Calculations on a Li_Al center in 2H-AlN (charge -1, spin 1/2, about C3v symmetry, nucleus: N with 3 Al at 1.89 Å and 1 Li at 2.37 Å, with the most spin) with r²SCAN on HSE06 geometries yield a ¹⁴N nuclear quadrupole coupling constant of 4.83 MHz and a Voronoi atomic spin population ρ of 0.675 electrons.
Calculations on a Pd_Si center in β-Si3N4 (charge +1, spin 1/2, about Cs symmetry, nucleus: N with 3 Si at 1.73 to 1.74 Å, 4.51 Å from the atom with the most spin, mean of 2 alike) with r²SCAN on HSE06 geometries yield a ¹⁴N nuclear quadrupole coupling constant of -1.97 MHz and a Voronoi atomic spin population ρ of 0.037 electrons.
With r²SCAN on HSE06 geometries, we obtain for an Au_Ga center in wurtzite GaN [P6_3mc] (charge -1, spin 1/2, about C3v symmetry, nucleus: N with 4 Ga at 1.96 Å, 3.2 Å from the atom with the most spin) a ¹⁴N nuclear quadrupole coupling constant of 0.10 MHz and a Voronoi atomic spin population ρ of 0.020 electrons.
With r²SCAN on HSE06 geometries, we obtain for Mg_In–N_O in bixbyite In2O3 (charge +1, spin 1/2, on the In site with 6 O at a mean 2.19 Å, about C1 symmetry, nucleus: N with 1 O at 1.37 Å, 2 In at 2.27 to 2.29 Å and 1 Mg at 2.34 Å, part of the defect and with the most spin) a ¹⁴N nuclear quadrupole coupling constant of -5.66 MHz and a Voronoi atomic spin population ρ of 0.670 electrons.
Calculations on Ca_Y–N_O in cubic Y2O3 (charge +2, spin 1, on the Y site with 6 O at a mean 2.28 Å, about C1 symmetry, nucleus: N with 1 O at 1.26 Å, 1 Ca at 2.45 Å and 2 Y at 2.67 to 2.70 Å, part of the defect and with the most spin) with r²SCAN on HSE06 geometries yield a ¹⁴N nuclear quadrupole coupling constant of 2.25 MHz and a Voronoi atomic spin population ρ of 1.291 electrons.